Simulation summary

Task: estimate the r2SCAN+rVV10 result for Cs4CaCdSe4 [I-4].
Answer: net magnetic moment μ 0.00 μ_B/atom

Task: estimate the r2SCAN+rVV10 result for rhombohedral Mn$_{3}$VO$_{3}$F$_{3}$ [R3].
Answer: maximum magnetic moment on an individual atom 4.14 Bohr magnetons, saturation magnetization 0.30 T and energetic preference for ferromagnetism over the lowest-lying alternative ordering -84 meV per magnetic atom

Q: What does PBE+D3 give for SbF3 [Cm]?
A: The calculated direct band gap is 4.81 eV.

Q: What does PBE give for YNb2Mo2N5 [R-3m]?
A: The mass density is 8.07 g/cc, the E$_{hull}$ (compound itself excluded from the hull) is 129 meV atom⁻¹, the energy of cohesion is 6.55 eV per atom and the DOS at the Fermi level is 0.44 per eV per atom.